1. adsorbed SiH₄ on α-quartz SiO₂(0001) carrying 9.7 F per square nanometre, associative (non-dissociative) adsorption at 0.70 nm⁻²: r²SCAN+rVV10 (remark: not checked against measurements) adsorption energy (negative if bound) -0.17 eV